Calculated properties

DFT (r2SCAN) run on Pd/Ga2AsSb(110) interface finished: energy per unit interface area = -2.10 J/m2
HSE06+SOC run on InxAl1−xP (x = 0.875)/MgS1−xTex (x = 0.1875) on InP(110) (remark: this method failed a lab check: barrier for electrons) finished: Ec(MgS0.8125Te0.1875) - Ec(In0.875Al0.125P) = 0.685 eV